Simulation summary

Crystal & Symmetry & System & Theory & Result \\
\hline
AcCuTeO6 & P312, no. 149 & (11-20) surface, film thickness 10.4 Å & HISS & ionization energy 7.93 eV \\
RbAuTe & P63/mmc & (11-20) surface, 9.4 Å film & rSCAN & ionization energy 4.44 eV \\
VMo2 & - & (010) film, about 11 Å thick ({110} on the underlying cubic axes), with Cr for the outermost V & rMS-RPBEl & density of states within about 0.2 eV of the Fermi level 0.783 states/eV per atom \\
Ru3Sn7 & Im-3m & Bi substituting for Sn (7-fold site), 1 in 28 & PET-MAD-S 1.6+D3(BJ) (machine-learned potential) & substitution energy 0.35 eV \\
Sc3As2S & - & (010) film, about 8 Å thick, with Al for the outermost Sc & DFT (PBEsol) & density of states within about 0.2 eV of the Fermi level 0.190 states/eV per atom \\
Y2Co2Ga & C2/c, no. 15 & - & DFT (PBEsol) & formation energy -0.42 eV per atom \\
V2Mo3Cr4 & P-3m1 & (10-10) surface, 10.9 Å film & HSE06 hybrid DFT & calculated band gap 0.00 eV \\
NbV2W9 & Immm, no. 71 & - & r2SCAN+SOC & formation energy -0.06 eV per atom \\